First-principles data

methylated amorphous SiO2 (a model of SiOCH), with 2.8 Si-CH3 and 1.4 OH per nm², phenol adsorbed, 1.45 nm² cell by transition-state theory on HSE06-D3(BJ)//r2SCAN+rVV10 (remark: not checked against measurements; one patch of a glass that a learned potential made; the slab may have a lower form) → Arrhenius activation energy of molecular desorption at 250 °C 0.82 eV, log10 of the rate constant for non-dissociative desorption in s⁻¹ at 150 °C 7.7, log10 of the rate constant for non-dissociative desorption in s⁻¹ at 250 °C 9.6, log10 of the rate constant for non-dissociative desorption in s⁻¹ at 350 °C 10.8, log10 of the rate constant for non-dissociative desorption in s⁻¹ at 450 °C 11.7
amorphous Si3N4 with 4.3 NH2 and 4.3 NH per nm², (cyclopentadienyl)tris(dimethylamido)zirconium adsorbed, 1.16 nm² cell by transition-state theory on ωB97M-V//r2SCAN+rVV10 (remark: not checked against measurements; one patch of a glass that a learned potential made; the slab has a lower form) → Arrhenius activation energy of molecular desorption at 250 °C 1.10 eV, log10 of the rate constant for non-dissociative desorption in s⁻¹ at 150 °C 5.9, log10 of the rate constant for non-dissociative desorption in s⁻¹ at 250 °C 8.5, log10 of the rate constant for non-dissociative desorption in s⁻¹ at 350 °C 10.1, log10 of the rate constant for non-dissociative desorption in s⁻¹ at 450 °C 11.3
amorphous Al2O3 with 7.2 OH per nm², bis(cyclopentadienyl)dihydridomolybdenum adsorbed on a full inhibitor layer of acetic acid (bound by AcOH + OH* → C2H3O2* + H2O; 5.4 per nm²), 1.11 nm² cell by transition-state theory on ωB97M-V//r2SCAN+rVV10 (remark: not checked against measurements; one patch of a glass that a learned potential made; the reference layer relaxed to a lower form; the slab has a lower form; with estimated vibrations) → Arrhenius activation energy of molecular desorption at 250 °C 0.63 eV, log10 of the rate constant for non-dissociative desorption in s⁻¹ at 150 °C 9.5, log10 of the rate constant for non-dissociative desorption in s⁻¹ at 250 °C 11.0, log10 of the rate constant for non-dissociative desorption in s⁻¹ at 350 °C 12.0
bare Ru(0001) surface, triethylaluminium adsorbed on a full inhibitor layer of (dimethylamino)trimethylsilane (bound by SiMe3(NMe2) → SiC5H14N* + ½ H2; 1.9 per nm²), less one molecule per cell,, 1.57 nm² cell by transition-state theory on rev-vdW-DF2//r2SCAN+rVV10 (remark: not checked against measurements; with estimated vibrations) → Arrhenius activation energy of molecular desorption at 250 °C 2.08 eV, log10 of the rate constant for non-dissociative desorption in s⁻¹ at 150 °C -4.9, log10 of the rate constant for non-dissociative desorption in s⁻¹ at 250 °C -0.1, log10 of the rate constant for non-dissociative desorption in s⁻¹ at 350 °C 3.1
bare W(110), MoCl5 adsorbed on a full inhibitor layer of tris(dimethylamino)(methyl)silane (bound by SiMe(NMe2)3 → SiC5H15N2* + C2H6N*; 1.3 per nm²), less one molecule per cell,, 1.48 nm² cell by transition-state theory on optB88-vdW//r2SCAN+rVV10 (remark: not checked against measurements; with estimated vibrations) → Arrhenius activation energy of molecular desorption at 400 °C 6.25 eV, log10 of the rate constant for non-dissociative desorption in s⁻¹ at 250 °C -41.6, log10 of the rate constant for non-dissociative desorption in s⁻¹ at 400 °C -28.1, log10 of the rate constant for non-dissociative desorption in s⁻¹ at 550 °C -19.6
amorphous HfO2 with 6.7 OH per nm², pentanenitrile adsorbed, 1.19 nm² cell by transition-state theory on HSE06-D3(BJ)//r2SCAN+rVV10 (remark: not checked against measurements; one patch of a glass that a learned potential made) → Arrhenius activation energy of molecular desorption at 250 °C 1.12 eV, log10 of the rate constant for non-dissociative desorption in s⁻¹ at 150 °C 4.4, log10 of the rate constant for non-dissociative desorption in s⁻¹ at 250 °C 7.0, log10 of the rate constant for non-dissociative desorption in s⁻¹ at 350 °C 8.7, log10 of the rate constant for non-dissociative desorption in s⁻¹ at 450 °C 9.9
bare Mo(110) surface, MoOCl4 adsorbed on a full inhibitor layer of ethanol (bound by EtOH → C2H5O* + ½ H2; 5.9 per nm²), less one molecule per cell,, 1.54 nm² cell by transition-state theory on rev-vdW-DF2//r2SCAN+rVV10 (remark: not checked against measurements; the adsorbed precursor is ionized, so this holds only at about one per cell; the reference layer relaxed to a lower form; with estimated vibrations) → Arrhenius activation energy of molecular desorption at 400 °C 2.28 eV, log10 of the rate constant for non-dissociative desorption in s⁻¹ at 250 °C -5.4, log10 of the rate constant for non-dissociative desorption in s⁻¹ at 400 °C -0.5, log10 of the rate constant for non-dissociative desorption in s⁻¹ at 550 °C 2.6